Within ωB97M-V//r2SCAN+rVV10, the reaction Al(C2H5)2* + F* + C2H6(g) → Al(C2H5)3* + HF(g) at a top Al atom (originally bonded to 2 O and 2 F) on amorphous-phase Al2O3, θ(F) = 7.2 nm⁻² (1.11 nm² surface cell) (remark: not checked against measurements; a state may be metastable; one patch of a glass that a learned potential made; the surface is metastable, as it has a lower form) is found to have a reaction energy of the ligand's uptake of 3.40 eV.

Within PBEsol ΔSCF on r2SCAN geometries, the (F_i–F_O) defect complex in monoclinic HfO2 (charge 0, on the O site with 3 Hf at 2.04 to 2.14 Å, atom: F with 3 Hf at 2.19 to 2.32 Å, 1 F at 2.21 Å and 5 O at 2.37 to 2.60 Å, part of the defect) (remark: such values missed their lab check, which had only other elements) is found to have a core-level F 1s binding-energy shift (relative to F on O's site at charge +1) of -1.03 eV.

gaseous Pd(OAc) (name: (acetato)palladium) was studied in ωB97M-V//ωB97X-D3(BJ) (remark: lacks the spin-orbit correction), where its change in the anion's energy on relaxing from the neutral's geometry (the anion is rearranged) equals -0.58 eV.

the reaction SiHF3* → SiHF2* + F* on Ni-terminated δ-Ni2Si(100) (axes b < a < c) was studied in r2SCAN+rVV10//rev-vdW-DF2 (remark: the same calculation in rev-vdW-DF2 missed its lab check; it probably has a faster way to split), where its activation barrier from the adsorbed reactant equals 0.91 eV and its energy of the transition state relative to the gas-phase reactant equals -0.45 eV.